DFT results

Q: What does GGA-PBEsol give for the (0001) face of Ir$_{3}$PtRh$_{3}$ [R$\bar{3}$, No. 148] (8.8 Å slab)?
A: The density of electronic states g(E) within roughly 0.2 eV on either side of the Fermi level is 1.288 states/eV per atom.

Task: estimate the HISS result for a neutral V$_{Hf}$ center (next to 2 C and 3 N) in C$_{4}$Hf$_{8}$N$_{3}$ [C2/m, No. 12] (30-atom simulation cell).
Answer: density of electronic states g(E) within roughly 0.4 eV on either side of the Fermi level 0.172 states/eV per atom

Task: estimate the HSE result for CoPdSi$_{2}$Zr [F222, No. 22].
Answer: bulk modulus B$_{0}$ 190 GPa

Q: What does PBEsol+SOC give for the (110) face of Al$_{2}$CrMn [P4mm, No. 99] (4.1 Å slab)?
A: The WF is 4.58 eV.